## hexagonal CaTa2O4 in P-6m2, hexagonal
r²SCAN results
formation energy: -2.87 eV per atom